Calculated properties

r2SCAN predicts that an O vacancy with added 2 H near the interface of HfO2 on Ge(001) (0.4 Å into the amorphous HfO2 from interface 1, the upper (001) face of Ge against HfO2) (remark: one site in one model; the passivant doesn't stay bonded at the defect; includes a wider rearrangement of the stack; the same calculation in HSE06 missed its lab check) has a transition level above valence band of Ge (+2/0) of 0.25 eV.